Calculated properties

rVV10 run on Mo2S3Se in R3m, neutral Mo vacancy (site 1 of 4), 36-atom cell, from the pure elements finished: formation energy = 5.50 eV
GGA-PBEsol run on Ca2Zn2Bi3 in P-1, neutral Ca_Zn defect (site 2 of 2), supercell size: 28 atoms, reference: pure elements finished: formation energy = -0.72 eV
r2SCAN+D3(BJ)-ATM+SOC run on SrCuGe in P-6m2, neutral He interstitial, 24-atom cell, from the pure elements finished: formation energy = 0.88 eV
GGA-PBEsol run on Sr2PtZn3Ge4 in P-4m2, neutral Pt_Ge defect (site 1 of 3), supercell size: 30 atoms, reference: pure elements finished: formation energy = -0.57 eV
r²SCAN run on SrRh2P2 in P3_221, neutral Va_Rh defect (site 1 of 2), supercell size: 30 atoms, reference: pure elements finished: formation energy = 2.87 eV
HSE run on Fe4Pt4Ni5 in P-1, neutral Pt_Fe defect, supercell size: 26 atoms, reference: pure elements (remark: doubtful: it includes the strain energy of another functional's geometry) finished: formation energy = 0.65 eV
AM05 run on ScAs in P6_3/mmc, neutral As_i defect, Sc-rich limit, 32-atom supercell (remark: doubtful: it includes the strain energy of another functional's geometry) finished: formation energy = 4.22 eV
GGA-PBEsol run on Ti4Co7Si6 in Im-3m, neutral Co_Ti defect, supercell size: 34 atoms, reference: pure elements finished: formation energy = 2.08 eV
HSE run on MgCdZn4Te6 in P3m1, neutral Te vacancy (site 1 of 6), 48-atom cell, from the pure elements (remark: doubtful: it includes the strain energy of another functional's geometry) finished: formation energy = 2.56 eV
DFT-LDA run on CdInGaO4 in Cm, neutral In vacancy (6-fold site), 28-atom cell, from the pure elements (remark: doubtful: it includes the strain energy of another functional's geometry) finished: formation energy = 8.08 eV
PET-OMat-S (machine-learned potential) run on Cd4Zn3S5Te2 in R3m, neutral S vacancy (site 1 of 5), 42-atom cell, from the pure elements finished: formation energy = 2.31 eV
r2SCAN+rVV10+SOC run on Pt2Cu2Al in R-3m, neutral Va_Cu defect, supercell size: 35 atoms, reference: pure elements (remark: doubtful: it includes the strain energy of another functional's geometry) finished: formation energy = 1.25 eV
OFR2 run on BaPt2Sb2 in C2/m, neutral Va_Pt defect (next to 1 Pt and 4 Sb), supercell size: 40 atoms, reference: pure elements (remark: doubtful: it includes the strain energy of another functional's geometry) finished: formation energy = 0.54 eV
GGA-PBEsol run on ZnGaBi in F-43m, neutral Zn_Bi defect, supercell size: 24 atoms, reference: pure elements (remark: doubtful) finished: formation energy = 0.37 eV
HSE run on TaW2MoAs6 in Cm, neutral Va_W defect (8-fold site), supercell size: 30 atoms, reference: pure elements (remark: doubtful: it includes the strain energy of another functional's geometry) finished: formation energy = 2.42 eV
GGA-PBEsol run on LaFeRuGe2 in I-4m2, neutral C interstitial, 25-atom cell, from the pure elements (remark: doubtful: the cells may be in different spin or electronic states, so their differences needn't come from the stated change) finished: formation energy = 1.23 eV
HSE run on HfS2 in Fd-3m, neutral Va_Hf defect, S-rich limit, 24-atom supercell (remark: doubtful: it includes the strain energy of another functional's geometry) finished: formation energy = 2.89 eV
r2SCAN+SOC run on Y4SbAsSe2 in P2/m, neutral As_Se defect (site 1 of 2), supercell size: 32 atoms, reference: pure elements (remark: doubtful: it includes the strain energy of another functional's geometry) finished: formation energy = 0.40 eV
GGA-PBEsol run on ordered Mg1.5Zn0.5SnO4 in Imm2, neutral Zn_Mg defect (4-fold site), supercell size: 28 atoms, reference: pure elements finished: formation energy = 2.54 eV
r2SCAN+SOC run on ordered PbS0.9Se0.1 in C2/m, neutral Va_S defect (site 3 of 5), supercell size: 40 atoms, reference: pure elements (remark: doubtful: it includes the strain energy of another functional's geometry) finished: formation energy = 2.22 eV
PET-OMat-S+D3(BJ) (machine-learned potential) run on Ag2ZnCl4 in I-4, neutral Va_Ag defect (site 1 of 2), supercell size: 35 atoms, reference: pure elements finished: formation energy = 0.50 eV
HSE06+D3(BJ) run on BaSeS in Cmcm, neutral Se vacancy, 30-atom cell, from the pure elements (remark: doubtful: it includes the strain energy of another functional's geometry) finished: formation energy = 0.57 eV
r²SCAN run on GaSe, neutral Va_Ga defect in a sheet, Ga-rich limit, 36-atom supercell finished: formation energy = 3.23 eV
MACE-MPA-0 (machine-learned potential) run on Sr2ScTiO6 in C2/m, neutral Va_O defect (4-fold site), supercell size: 30 atoms, reference: pure elements finished: formation energy = -0.47 eV